Relaxed structures from a DFT study of Al(CH3)2Cl adsorbed on Al-terminated RuAl(100) precovered with 11.2 CO per nm²

They can include metastable forms and reference structures, such as a clean host or a free molecule. Learned potentials proposed many of the starting structures, and made any amorphous part.

A slab (Al49C14ClH6O12Ru36), relaxed in rev-vdW-DF2 with the first 48 atoms held:
118
Lattice="10.7907 0 0 -4.1503 9.9606 0 0 0 30" pbc="T T F"
Al 0 0 6
Al 4.15 0.83 6
Al 8.3 1.66 6
Al 1.66 2.49 6
Al 5.81 3.32 6
Al -0.83 4.15 6
Al 3.32 4.98 6
Al 7.471 5.81 6
Al 0.83 6.64 6
Al 4.98 7.471 6
Al -1.66 8.3 6
Al 2.49 9.131 6
Ru 2.075 0.415 7.496
Ru 6.225 1.245 7.496
Ru -0.415 2.075 7.496
Ru 3.735 2.905 7.496
Ru 7.886 3.735 7.496
Ru 1.245 4.565 7.496
Ru 5.395 5.395 7.496
Ru -1.245 6.225 7.496
Ru 2.905 7.056 7.496
Ru 7.055 7.886 7.496
Ru 0.415 8.716 7.496
Ru 4.565 9.546 7.496
Al 0 0 8.993
Al 4.15 0.83 8.993
Al 8.3 1.66 8.993
Al 1.66 2.49 8.993
Al 5.81 3.32 8.993
Al -0.83 4.15 8.993
Al 3.32 4.98 8.993
Al 7.471 5.81 8.993
Al 0.83 6.64 8.993
Al 4.98 7.471 8.993
Al -1.66 8.3 8.993
Al 2.49 9.131 8.993
Ru 2.075 0.415 10.489
Ru 6.225 1.245 10.489
Ru -0.415 2.075 10.489
Ru 3.735 2.905 10.489
Ru 7.886 3.735 10.489
Ru 1.245 4.565 10.489
Ru 5.395 5.395 10.489
Ru -1.245 6.225 10.489
Ru 2.905 7.056 10.489
Ru 7.055 7.886 10.489
Ru 0.415 8.716 10.489
Ru 4.565 9.546 10.489
Al 0 0 11.981
Al 4.15 0.83 11.981
Al 8.3 1.66 11.981
Al 1.661 2.491 11.981
Al 5.811 3.321 11.981
Al -0.83 4.151 11.982
Al 3.32 4.981 11.982
Al 7.47 5.81 11.982
Al 0.83 6.641 11.982
Al 4.98 7.47 11.981
Al -1.66 8.3 11.981
Al 2.49 9.13 11.982
Ru 2.074 0.414 13.504
Ru 6.225 1.245 13.505
Ru -0.415 2.074 13.504
Ru 3.736 2.905 13.506
Ru 7.886 3.735 13.507
Ru 1.245 4.566 13.507
Ru 5.395 5.395 13.508
Ru -1.245 6.226 13.507
Ru 2.905 7.056 13.508
Ru 7.055 7.887 13.505
Ru 0.414 8.716 13.507
Ru 4.566 9.545 13.505
Al 0 -0.001 14.86
Al 4.15 0.831 14.856
Al 8.301 1.659 14.854
Al 1.661 2.489 14.853
Al 5.811 3.32 14.857
Al -0.83 4.15 14.857
Al 3.32 4.98 14.858
Al 7.47 5.812 14.855
Al 0.829 6.641 14.858
Al 4.982 7.471 14.857
Al -1.662 8.3 14.857
Al 2.49 9.132 14.857
C 4.143 0.835 16.87
C 8.317 1.668 16.865
C 1.65 2.48 16.864
C 5.811 3.306 16.873
C -0.817 4.153 16.872
C 3.318 4.971 16.874
C 7.472 5.793 16.872
C 0.833 6.65 16.874
C 4.97 7.476 16.873
C -1.662 8.309 16.873
C 2.486 9.149 16.871
C 6.638 9.955 16.869
O 4.142 0.835 18.022
O 8.325 1.678 18.017
O 1.642 2.482 18.016
O 5.812 3.3 18.024
O -0.811 4.151 18.023
O 3.316 4.967 18.025
O 7.477 5.766 18.021
O 0.836 6.655 18.025
O 4.95 7.481 18.024
O -1.651 8.319 18.023
O 2.484 9.156 18.023
O 6.636 9.956 18.026
H 2.402 0.584 20.343
H 4.182 9.57 20.355
H 8.786 1.274 20.811
H 1.349 1.944 20.819
Cl 7.108 7.583 20.844
Al 6.691 9.675 20.903
C 8.96 0.21 21.03
C 1.598 0.893 21.028
H 2.017 0.849 22.047
H 8.595 0.019 22.053

A slab (Al49C14ClH6O12Ru36), relaxed in rev-vdW-DF2 with the first 48 atoms held:
118
Lattice="10.7907 0 0 -4.1503 9.9606 0 0 0 30" pbc="T T F"
Al 0 0 6
Al 4.15 0.83 6
Al 8.3 1.66 6
Al 1.66 2.49 6
Al 5.81 3.32 6
Al -0.83 4.15 6
Al 3.32 4.98 6
Al 7.471 5.81 6
Al 0.83 6.64 6
Al 4.98 7.471 6
Al -1.66 8.3 6
Al 2.49 9.131 6
Ru 2.075 0.415 7.496
Ru 6.225 1.245 7.496
Ru -0.415 2.075 7.496
Ru 3.735 2.905 7.496
Ru 7.886 3.735 7.496
Ru 1.245 4.565 7.496
Ru 5.395 5.395 7.496
Ru -1.245 6.225 7.496
Ru 2.905 7.056 7.496
Ru 7.055 7.886 7.496
Ru 0.415 8.716 7.496
Ru 4.565 9.546 7.496
Al 0 0 8.993
Al 4.15 0.83 8.993
Al 8.3 1.66 8.993
Al 1.66 2.49 8.993
Al 5.81 3.32 8.993
Al -0.83 4.15 8.993
Al 3.32 4.98 8.993
Al 7.471 5.81 8.993
Al 0.83 6.64 8.993
Al 4.98 7.471 8.993
Al -1.66 8.3 8.993
Al 2.49 9.131 8.993
Ru 2.075 0.415 10.489
Ru 6.225 1.245 10.489
Ru -0.415 2.075 10.489
Ru 3.735 2.905 10.489
Ru 7.886 3.735 10.489
Ru 1.245 4.565 10.489
Ru 5.395 5.395 10.489
Ru -1.245 6.225 10.489
Ru 2.905 7.056 10.489
Ru 7.055 7.886 10.489
Ru 0.415 8.716 10.489
Ru 4.565 9.546 10.489
Al 1.646 2.505 11.911
Al 5.829 3.279 11.948
Al -0.843 4.17 11.942
Al 3.293 4.995 11.927
Al 4.983 7.507 11.949
Al 4.203 0.799 11.985
Al 8.279 1.632 11.982
Al 7.496 5.811 11.951
Al 0.826 6.691 11.989
Al -1.654 8.295 11.987
Al 2.475 9.12 11.994
Al 6.631 9.95 11.955
Ru 2.085 0.461 13.431
Ru -0.409 2.089 13.434
Ru 3.708 2.905 13.415
Ru 1.216 4.595 13.443
Ru 5.377 5.413 13.382
Ru 7.907 3.723 13.462
Ru 2.96 7.069 13.509
Ru 7.046 7.869 13.544
Ru 6.226 1.208 13.734
Ru -1.265 6.234 13.837
Ru 0.377 8.711 13.766
Ru 4.618 9.527 13.887
Al 5.646 3.477 14.739
Al 1.676 2.571 14.766
Al 3.303 4.931 14.793
Al 0.225 0.274 14.905
Al 3.993 0.934 14.938
Al -0.753 3.998 14.893
Al 7.282 5.599 14.884
Al 1.052 6.567 14.896
Al -1.787 8.522 14.897
Al 8.48 1.849 14.969
Al 4.967 7.17 15.032
Al 2.438 8.983 14.991
C 6.93 7.73 15.52
C 6.536 1.742 15.591
C -1.271 6.277 15.677
C 4.756 9.504 15.724
O 5.962 2.603 16.371
O -3.011 8.236 16.396
H 3.859 2.091 16.745
C 1.688 2.993 16.714
C 3.917 4.674 16.7
C -0.855 3.816 16.927
C 7.181 5.158 16.876
C 1.358 6.182 16.871
O -1.286 6.357 16.866
Al 0.116 9.043 16.933
O 4.918 9.528 16.911
C 0.412 0.545 16.974
C 8.432 2.021 17.008
C 3.874 1.07 17.145
C 4.912 7.006 17.054
Cl 2.322 9.043 17.341
H 2.921 0.931 17.664
O 4.144 4.351 17.788
H 4.672 1.152 17.904
O 1.756 3.181 17.852
O 7.051 4.926 17.99
O 1.572 5.922 17.969
O 0.611 0.671 18.094
O 8.058 2.004 18.101
O -0.754 3.954 18.071
O 5.142 7.016 18.181
H -1.759 8.368 18.6
C -0.662 8.406 18.625
H -0.294 7.426 18.95
H -0.354 9.157 19.375

A slab (Al49C14ClH6O12Ru36), relaxed in rev-vdW-DF2 with the first 48 atoms held:
118
Lattice="10.7907 0 0 -4.1503 9.9606 0 0 0 30" pbc="T T F"
Al 0 0 6
Al 4.15 0.83 6
Al 8.3 1.66 6
Al 1.66 2.49 6
Al 5.81 3.32 6
Al -0.83 4.15 6
Al 3.32 4.98 6
Al 7.471 5.81 6
Al 0.83 6.64 6
Al 4.98 7.471 6
Al -1.66 8.3 6
Al 2.49 9.131 6
Ru 2.075 0.415 7.496
Ru 6.225 1.245 7.496
Ru -0.415 2.075 7.496
Ru 3.735 2.905 7.496
Ru 7.886 3.735 7.496
Ru 1.245 4.565 7.496
Ru 5.395 5.395 7.496
Ru -1.245 6.225 7.496
Ru 2.905 7.056 7.496
Ru 7.055 7.886 7.496
Ru 0.415 8.716 7.496
Ru 4.565 9.546 7.496
Al 0 0 8.993
Al 4.15 0.83 8.993
Al 8.3 1.66 8.993
Al 1.66 2.49 8.993
Al 5.81 3.32 8.993
Al -0.83 4.15 8.993
Al 3.32 4.98 8.993
Al 7.471 5.81 8.993
Al 0.83 6.64 8.993
Al 4.98 7.471 8.993
Al -1.66 8.3 8.993
Al 2.49 9.131 8.993
Ru 2.075 0.415 10.489
Ru 6.225 1.245 10.489
Ru -0.415 2.075 10.489
Ru 3.735 2.905 10.489
Ru 7.886 3.735 10.489
Ru 1.245 4.565 10.489
Ru 5.395 5.395 10.489
Ru -1.245 6.225 10.489
Ru 2.905 7.056 10.489
Ru 7.055 7.886 10.489
Ru 0.415 8.716 10.489
Ru 4.565 9.546 10.489
Al 0 0 11.982
Al 4.15 0.829 11.981
Al 8.301 1.659 11.981
Al 1.66 2.49 11.982
Al 5.81 3.32 11.981
Al -0.83 4.15 11.981
Al 3.32 4.981 11.981
Al 7.471 5.811 11.981
Al 0.83 6.641 11.981
Al 4.98 7.471 11.982
Al -1.66 8.301 11.982
Al 2.49 9.131 11.982
Ru 2.075 0.415 13.509
Ru 6.225 1.246 13.505
Ru -0.416 2.075 13.507
Ru 3.736 2.905 13.505
Ru 7.885 3.735 13.504
Ru 1.245 4.565 13.505
Ru 5.396 5.394 13.504
Ru -1.245 6.226 13.506
Ru 2.906 7.056 13.507
Ru 7.056 7.886 13.507
Ru 0.415 8.715 13.508
Ru 4.566 9.546 13.507
Al 0 0 14.858
Al 4.152 0.83 14.857
Al 8.298 1.66 14.857
Al 1.66 2.491 14.857
Al 5.81 3.32 14.86
Al -0.831 4.151 14.856
Al 3.32 4.98 14.854
Al 7.471 5.809 14.853
Al 0.83 6.64 14.857
Al 4.981 7.471 14.857
Al -1.66 8.3 14.858
Al 2.49 9.133 14.855
C 0.008 0.008 16.875
C 4.137 0.839 16.873
C 8.301 1.665 16.873
C 1.653 2.512 16.871
C 5.811 3.313 16.869
C -0.841 4.157 16.871
C 3.341 4.987 16.865
C 7.457 5.804 16.864
C 0.833 6.623 16.873
C 4.991 7.476 16.872
C -1.658 8.289 16.874
C 2.488 9.114 16.872
O 0.013 0.012 18.025
O 4.116 0.845 18.024
O 8.314 1.674 18.023
O 1.65 2.52 18.022
O 5.81 3.315 18.026
O -0.845 4.157 18.022
O 3.35 4.997 18.017
O 7.448 5.807 18.016
O 0.836 6.615 18.024
O 4.995 7.476 18.023
O -1.658 8.284 18.025
O 2.491 9.087 18.021
H 3.351 2.928 20.338
H 8.206 3.92 20.349
Cl 6.282 0.95 20.841
H 3.792 4.59 20.815
H 7.144 5.275 20.816
Al 5.855 3.04 20.899
C 3.971 3.525 21.023
C 7.396 4.226 21.029
H 3.602 3.32 22.042
H 7.811 4.186 22.049

A slab (Al49C14ClH6O12Ru36), relaxed in rev-vdW-DF2 with the first 48 atoms held:
118
Lattice="10.7907 0 0 -4.1503 9.9606 0 0 0 30" pbc="T T F"
Al 0 0 6
Al 4.15 0.83 6
Al 8.3 1.66 6
Al 1.66 2.49 6
Al 5.81 3.32 6
Al -0.83 4.15 6
Al 3.32 4.98 6
Al 7.471 5.81 6
Al 0.83 6.64 6
Al 4.98 7.471 6
Al -1.66 8.3 6
Al 2.49 9.131 6
Ru 2.075 0.415 7.496
Ru 6.225 1.245 7.496
Ru -0.415 2.075 7.496
Ru 3.735 2.905 7.496
Ru 7.886 3.735 7.496
Ru 1.245 4.565 7.496
Ru 5.395 5.395 7.496
Ru -1.245 6.225 7.496
Ru 2.905 7.056 7.496
Ru 7.055 7.886 7.496
Ru 0.415 8.716 7.496
Ru 4.565 9.546 7.496
Al 0 0 8.993
Al 4.15 0.83 8.993
Al 8.3 1.66 8.993
Al 1.66 2.49 8.993
Al 5.81 3.32 8.993
Al -0.83 4.15 8.993
Al 3.32 4.98 8.993
Al 7.471 5.81 8.993
Al 0.83 6.64 8.993
Al 4.98 7.471 8.993
Al -1.66 8.3 8.993
Al 2.49 9.131 8.993
Ru 2.075 0.415 10.489
Ru 6.225 1.245 10.489
Ru -0.415 2.075 10.489
Ru 3.735 2.905 10.489
Ru 7.886 3.735 10.489
Ru 1.245 4.565 10.489
Ru 5.395 5.395 10.489
Ru -1.245 6.225 10.489
Ru 2.905 7.056 10.489
Ru 7.055 7.886 10.489
Ru 0.415 8.716 10.489
Ru 4.565 9.546 10.489
Al 1.667 2.5 11.912
Al -0.852 4.165 11.949
Al 3.279 4.967 11.921
Al 4.98 7.546 11.935
Al 4.194 0.794 11.983
Al 8.28 1.647 11.989
Al 5.84 3.267 11.953
Al 7.521 5.833 11.952
Al 0.814 6.678 11.976
Al -1.66 8.287 11.984
Al 2.468 9.137 12.007
Al 6.626 9.937 11.958
Ru 5.378 5.423 13.267
Ru 2.083 0.447 13.417
Ru -0.401 2.067 13.426
Ru 3.753 2.883 13.424
Ru 1.229 4.575 13.424
Ru 7.886 3.746 13.509
Ru 2.945 7.056 13.466
Ru 7.013 7.891 13.54
Ru 0.377 8.694 13.711
Ru 6.22 1.247 13.937
Ru -1.255 6.223 13.857
Ru 4.599 9.535 13.947
Al 1.697 2.559 14.76
Al 5.678 3.611 14.809
Al 3.339 4.914 14.818
Al 7.262 5.756 14.833
Al 0.231 0.188 14.903
Al -0.722 3.989 14.87
Al 1.059 6.54 14.878
Al 4.968 7.179 14.881
Al -1.806 8.484 14.87
Al 3.906 0.845 14.992
Al 8.479 1.874 14.952
Al 2.416 8.922 14.992
C -1.244 6.259 15.691
C 6.158 1.577 15.75
C 4.798 9.431 15.771
C 4.406 4.289 16.501
C 1.879 3.083 16.669
C -2.71 8.382 16.673
C 7.131 5.152 16.755
C 1.561 6.086 16.801
C 0.356 0.787 16.852
H 3.793 1.906 16.864
O 6.136 1.899 16.897
C -0.596 3.903 16.89
O -1.183 6.298 16.884
C 4.787 6.865 16.89
C 8.544 1.904 17.022
O 4.96 9.37 16.952
Al 0.046 8.887 17.073
C 3.719 0.878 17.242
Cl 2.307 8.934 17.311
H 2.715 0.777 17.666
O 4.458 4.043 17.658
O -3.251 8.107 17.666
O 2.01 3.256 17.804
O 7.115 4.818 17.857
O 1.82 5.862 17.9
O 0.487 0.958 17.987
O -0.518 3.91 18.038
O 4.703 6.739 18.025
H 4.432 0.942 18.083
O 8.531 1.952 18.163
C -0.361 8.217 18.883
H -0.126 7.157 19.036
H -1.402 8.386 19.183
H 0.29 8.809 19.55

A slab (Al49C14ClH6O12Ru36), relaxed in rev-vdW-DF2 with the first 48 atoms held:
118
Lattice="10.7907 0 0 -4.1503 9.9606 0 0 0 27.5" pbc="T T F"
Al 0 0 6
Al 4.15 0.83 6
Al 8.3 1.66 6
Al 1.66 2.49 6
Al 5.81 3.32 6
Al -0.83 4.15 6
Al 3.32 4.98 6
Al 7.471 5.81 6
Al 0.83 6.64 6
Al 4.98 7.471 6
Al -1.66 8.3 6
Al 2.49 9.131 6
Ru 2.075 0.415 7.496
Ru 6.225 1.245 7.496
Ru -0.415 2.075 7.496
Ru 3.735 2.905 7.496
Ru 7.886 3.735 7.496
Ru 1.245 4.565 7.496
Ru 5.395 5.395 7.496
Ru -1.245 6.225 7.496
Ru 2.905 7.056 7.496
Ru 7.055 7.886 7.496
Ru 0.415 8.716 7.496
Ru 4.565 9.546 7.496
Al 0 0 8.993
Al 4.15 0.83 8.993
Al 8.3 1.66 8.993
Al 1.66 2.49 8.993
Al 5.81 3.32 8.993
Al -0.83 4.15 8.993
Al 3.32 4.98 8.993
Al 7.471 5.81 8.993
Al 0.83 6.64 8.993
Al 4.98 7.471 8.993
Al -1.66 8.3 8.993
Al 2.49 9.131 8.993
Ru 2.075 0.415 10.489
Ru 6.225 1.245 10.489
Ru -0.415 2.075 10.489
Ru 3.735 2.905 10.489
Ru 7.886 3.735 10.489
Ru 1.245 4.565 10.489
Ru 5.395 5.395 10.489
Ru -1.245 6.225 10.489
Ru 2.905 7.056 10.489
Ru 7.055 7.886 10.489
Ru 0.415 8.716 10.489
Ru 4.565 9.546 10.489
Al 1.665 2.499 11.914
Al 3.285 4.97 11.925
Al 4.986 7.544 11.944
Al 4.189 0.797 11.973
Al 8.28 1.648 11.992
Al 5.841 3.269 11.956
Al -0.852 4.166 11.952
Al 7.52 5.836 11.956
Al 0.816 6.67 11.971
Al -1.666 8.285 11.983
Al 2.471 9.139 12.006
Al 6.619 9.936 11.962
Ru 5.384 5.419 13.28
Ru 2.068 0.444 13.415
Ru -0.404 2.066 13.433
Ru 3.755 2.882 13.422
Ru 1.234 4.57 13.423
Ru 7.888 3.752 13.512
Ru 2.948 7.059 13.464
Ru 7.022 7.897 13.556
Ru 0.378 8.692 13.642
Ru 6.22 1.246 13.949
Ru -1.25 6.236 13.878
Ru 4.584 9.535 13.979
Al 1.702 2.554 14.765
Al 5.684 3.601 14.827
Al 3.349 4.912 14.829
Al 7.269 5.758 14.847
Al 0.215 0.173 14.911
Al 3.915 0.822 14.921
Al -0.719 3.998 14.869
Al 1.068 6.538 14.872
Al 4.971 7.183 14.886
Al -1.774 8.506 14.899
Al 8.474 1.885 14.959
Al 2.372 8.911 15
C -1.212 6.294 15.707
C 6.133 1.531 15.773
C 4.74 9.448 15.808
C 4.474 4.235 16.513
C 1.906 3.073 16.672
C -2.694 8.423 16.699
H 3.712 1.732 16.833
C 7.173 5.185 16.783
C 1.595 6.047 16.783
C 0.304 0.799 16.851
O 6.09 1.789 16.932
C -0.577 3.933 16.885
O -1.12 6.367 16.899
C 4.782 6.858 16.886
C 8.513 1.969 17.021
O 4.87 9.397 16.992
Cl 2.221 8.859 17.338
Al -0.047 8.882 17.394
C 3.655 0.833 17.467
O 4.494 4.019 17.677
O -3.237 8.148 17.693
O 2.032 3.249 17.805
H 2.641 0.818 17.878
O 7.156 4.871 17.89
O 1.849 5.825 17.883
O 0.412 0.993 17.985
O -0.491 3.943 18.032
O 4.698 6.723 18.021
O 8.49 2.05 18.16
H 4.35 1.104 18.283
C -0.385 8.062 19.139
H 0.014 7.044 19.227
H -1.451 8.039 19.4
H 0.137 8.697 19.875
